Simulation summary

r2SCAN gives interstitial H at the Σ5 (310)[001] STGB in CaF2-type NiSi2 (0.92 nm² per solute atom) (remark: not checked against measurements; the fracture surfaces are metastable; the cut leaves faces that lie above the crystal's plain ones) a solute-induced change in the work of separation per solute atom in the Rice-Wang model, solute staying where cleavage leaves it (negative = embrittling) of -0.85 eV, an areal change in separation energy caused by the solute, with no solute rearrangement to other sites on the fracture surface of -0.15 J m⁻² and a bulk-to-free-surface segregation energy of an interstitial solute in NiSi2, solute left as cleaved (negative ⇒ segregation favoured) of -2.11 eV.